Computed values

oxygen-substituted layered hexagonal Al₀.₇₅Sc₀.₂₅N, held flat, with O on 6.25% of anion sites and charge-compensating vacancies on 2.08% of cation sites, clamped to the wurtzite phase's (0001) plane at +2% biaxial strain, one quasi-random Al35Sc12N45O3 cell by HSE06 on r2SCAN+rVV10 geometries (remark: not checked against measurements) → E_VBM − E_VBM(wurtzite film), aligned at the anions 1.04 eV, conduction band minimum relative to that of the wurtzite film, aligned at the anions -0.29 eV